Simulation summary

compound	space group	case	method	near-Fermi-level density of states (DOS, window half-width ≈ 0.4 eV) [states/eV per atom]
ordered TiMo₀.₅W₀.₅Ge₂Si₂	C222	-	LAK	0.316
Mo₃Ir intermetallic	Pm3̄n	point defect Cd_Mo, 1 of 24 replaced	r²SCAN	0.922